monoclinic HfO2 in P21/c, point defect W_Hf, charge 0, spin 1, about C1 symmetry, nucleus: Hf with 7 O at 2.05 to 2.24 Å, 3.42 Å from the atom with the most spin by HSE (remark: hardly checked against measurements for such a metal; the isotropic part lacks core polarization) → ¹⁷⁷Hf Fermi contact hyperfine interaction 5.21 MHz, axial part (A∥ − A_iso)/2 of the ¹⁷⁷Hf hyperfine tensor 0.20 MHz